Computed values

When a scandium atom occupying a tin lattice site in Bi₂SnZn (No. 122) (1 in every 8 substituted) is calculated with HSE06 hybrid DFT, the electronic DOS in a window of about ±0.4 eV centered on the Fermi energy is 0.187 states/eV per atom.
When Au substituting for Ag in AgCu2 (P-3m1) (1 in 9) is calculated with SG4, the electronic DOS in a window of about ±0.4 eV centered on the Fermi energy is 0.297 states/eV per atom.
We ran PET-MAD-S 1.6 (machine-learned potential) on Y₄P₄TeSe₃ (No. 8) and found that its modulus of rigidity (Hill average) is 43.34 GPa, its aggregate Young's modulus Y (VRH) is 108.8 GPa, its maximum zone-centre vibrational frequency of the computational cell is 356.9 cm-1, its enthalpy of mixing ΔH_mix from the P21/m end members YPSe and YPTe is 19.32 meV atom⁻¹, its Poisson's ratio νH in the Hill approximation is 0.256 and its polycrystalline longitudinal sound velocity is 5.018 km s⁻¹.
When the (100) surface of Hf2CoSn (P21/m) (16.3 Å film) is calculated with r2SCAN meta-GGA, the mean nearest-neighbor separation is 2.592 Å, the slab thickness between the outermost nuclei is 15.38 Å and the minimum distance between any two atoms is 2.517 Å.
We ran MACE-MPA-0 (machine-learned potential) on a lithium atom occupying a palladium lattice site in Cu₂Pd₆B (No. 225) (1 in every 24 substituted) and found that its energy of substitution is -0.40 eV.
We ran HSE06 hybrid DFT on Ag₂Au₉Pd (No. 123) and found that its electronic DOS in a window of about ±0.4 eV centered on the Fermi energy is 0.242 states/eV per atom.
When Al₅P₂As₃ (No. 5) is calculated with HSE06 hybrid DFT, the volume per atom is 21.9 A^3/atom.
When a (100)-oriented Zn₃SSe₂ surface (No. 119) (5.9 Å slab) is calculated with r2SCAN meta-GGA, the γ_surf is 0.49 J/m².